hybrid DFT (HSE06) gives the fluorine–scandium complex (F_O–Sc_Mg) in magnesium oxide (charge 0, spin 1, about Cs symmetry, nucleus: O with 5 Mg at 2.05 to 2.11 Å and 1 Sc at 2.26 Å, 2.26 Å from the atom with the most spin) (remark: the ground state is unsure) a smallest-magnitude principal value of the ¹⁷O hyperfine tensor of -5.78 MHz, a ¹⁷O HFC principal value A_ii (second largest in magnitude) of -6.79 MHz, a principal component of A(¹⁷O) with the largest absolute value of -9.15 MHz and a core-polarization contribution to the ¹⁷O isotropic hyperfine coupling constant of 0.59 MHz.
DD-PBE0 on HSE06 geometries predicts that the indium–hydrogen complex (In_Hf–H_i) in monoclinic hafnium oxide [P21/c] (charge +1, spin 1/2, about C1 symmetry, nucleus: Hf with 7 O at 2.07 to 2.20 Å, 2.07 Å from the atom with the most spin) (remark: the isotropic part lacks core polarization) has an A_iso(¹⁷⁷Hf) of -21.9 MHz and an axial part (A∥ − A_iso)/2 of the ¹⁷⁷Hf hyperfine tensor of 0.72 MHz.
TASK gives interstitial-type O defect near the boundary of non-crystalline Al2O3 on non-crystalline SiO2 (amorphous Al2O3 layer, 2.0 Å away from interface 1, bonded to 3 aluminum atom(s) when the charge is +2 and 4 when it is -2) (remark: one site in one model; includes a wider rearrangement of the stack; the defect moves or rebonds away from this site; not converged with the cell's size; the same calculation in HSE06 missed its lab check) an effective Hubbard correlation energy U of the defect at charge +1 of 2.03 eV and an effective Hubbard correlation energy U of the defect at charge 0 of -0.06 eV.
DFT (r2SCAN) predicts that an O atom (bonded to 1 In, 1 Ga and 1 Zn; 2.64 Å from the defect) at interstitial H (charge +1; as a hydroxyl; nearest metals Ga at 2.3 Å, Zn at 2.5 Å, In at 2.6 Å, Ga at 3.0 Å and In at 3.2 Å) in amorphous In-Ga-Zn oxide (In:Ga:Zn = 2:3:1) (remark: such values missed their lab check; a learned potential made the glass; the sign means little, as η is near 1) has a ¹⁷O quadrupole coupling constant (C_Q) of 3.97 MHz and a quadrupole asymmetry parameter η of 0.94.
HSE06 on r2SCAN geometries predicts that a Ga atom (bonded to 4 O at 1.82 to 1.87 Å) in a-GaZnO (Ga:Zn = 1:1) (melt-quench model no. 7, without defects) (remark: such values missed their lab check; a learned potential made the glass) has a ⁷¹Ga quadrupole coupling C_Q (eQV_zz/h) of 9.2 MHz.
HSE06 on r2SCAN geometries predicts that an In atom (bonded to 5 O; 3.24 Å from the defect) at interstitial H (charge +1; as a hydroxyl; nearest metals Ga at 2.3 Å, Ga at 2.6 Å, In at 2.7 Å, Zn at 3.2 Å and In at 3.2 Å) in amorphous mixed oxide of indium, gallium and zinc in the atomic proportions 4:1:1 (remark: such values missed their lab check, which had only other elements; a learned potential made the glass) has a nuclear quadrupole interaction constant C_Q(¹¹⁵In) of 119 MHz.
HISS gives an O vacancy with added F near the Si4O5N2/Si(001) interface (z = 1.5 Å into amorphous Si4O5N2, with z = 0 at interface 1) (remark: one site in one model; not checked against measurements) an E(products) − E(reactants) for passivation by atom exchange with molecular F2, with ε_F at silicon midgap of -3.86 eV and a passivation energy with HF, releasing 1/2 H2 (negative if exothermic, Fermi level at Si midgap) of -0.82 eV.
r2SCAN ΔSCF on r2SCAN+rVV10 geometries predicts that a W atom (in Cl3OW; bonded to O and 3 Cl, and to 2 Mo of the surface) of reacted WOCl4 (split into Cl3OW (on Mo) and Cl (on Mo)) on Mo(110) (clean surface) (adsorbed at a surface density of 0.89 × 10¹⁴ per cm²) (remark: its lab check passed, but had no case like this; its calibration, in a metal, may not carry over; other products may be lower; less sure for a transition metal in a compound) has an E_B(W 4f7/2) (E_F = 0, calibrated to one experimental line) of 32.06 eV.
r2SCAN+rVV10 predicts that Mg6 cluster on Ta(110) (lowest-energy 3D or upright configuration) has a shortest intracluster Mg–Mg distance of 2.89 Å, a min. distance to a surface tantalum atom of 2.89 Å, a Bader net charge on the supported cluster (positive = electron-deficient) of 4.28 e, a cluster-projected net spin moment, Hirshfeld scheme of 0.0 μB and an adhesion energy relative to the free cluster frozen in its supported geometry (positive = bound) of 10.54 eV.
hybrid DFT (HSE06) gives interstitial O near the interface of monoclinic HfO2(001) on amorphous SiO2 (0.1 Å into the monoclinic HfO2 from interface 1, bonded to 1 O at charge +2, bonded to 2 Si at charge -2) (remark: one site in one model; the defect moves or rebonds away from this site; its depth differs with its charge) a net spin magnetic moment in charge state +2 of 2 μB, a shortest bond length of the O atom, to O, charge state +2 of 1.191 Å, a q_IAO(O), charge state +2 of 0.01 e and a maximum Hirshfeld spin moment on a single atom (O), charge state +2 of 0.99 μB.
rev-vdW-DF2//r2SCAN+rVV10 gives the ligand transfer O* + POCl3 → O-POCl2* + Cl*, which hands Cl to a top Si atom (originally bonded to 4 O) on amorphous SiO2 bearing 1.4 free OH groups per nm² (surface unit cell of 1.45 nm²) (remark: not checked against measurements; one patch of a glass that a learned potential made; the site is in a strained three-membered ring; the surface is metastable, as it has a lower form) a binding energy of the reactant on the surface before reaction (negative if bound) of -0.73 eV and an energy change from the separated reactants to the product of -1.68 eV.
HISS gives the carbon–nitrogen complex (C_Si–N_i) in silicon (total magnetic moment 1 μB for q = 0 and 0 μB for q = -1) a total mass-weighted distortion ΔQ (0/-1) of 1.26 amu^½ Å and a largest shift in atomic position between the relaxed 0 and -1 charge states of 0.19 Å.
rev-vdW-DF2 gives substitutional Pd at a site 2.3 Å below the Ru(10-11) surface (remark: this method missed its lab check on pure metals) a substitution energy E_sub (Pd on the Ru site, elemental solid reference states) of 0.82 eV and a solute segregation energy (zero at the corresponding site 4.4 Å deep, negative where this site is more stable) of 0.31 eV.
DFT (r2SCAN) predicts that an As vacancy–N complex in the interface region of Al2O3 on the Ga-terminated (001) surface of GaAs (1.7 Å into GaAs from interface 1 (cation-terminated top (001) face of GaAs, in contact with Al2O3)) (remark: one site in one model; includes a wider rearrangement of the stack; not checked against measurements) has an E_b(N) at constant q = -1 (vs. free N atom, E_b > 0 means bound) of 5.55 eV.
HSE06 on r2SCAN geometries gives ZnSe (F-43m) with Na on 3.12% of the Zn sites (6.9×10²⁰ cm⁻³) (periodic array of neutral dopants, at the undoped r2SCAN lattice, no spin-orbit coupling) (remark: this method missed its lab check) an optical band gap widening of 0.273 eV, an optical effective mass of the valence-band holes of 0.740 mₑ and an unscreened plasma frequency of 1.13 eV.
B3LYP-D4/C-PCM predicts that the intermediate in the aqueous oxidation of the Ge-Ge bond of GeH2(OH)-GeH3 (a cluster model of germanium) by peracetic acid with HF (3 further explicit waters, etchant at 1 mol/L, its parts already together, multistep oxidation; at this point: adduct) has a Ge–Ge distance to the leaving group of 2.436 Å.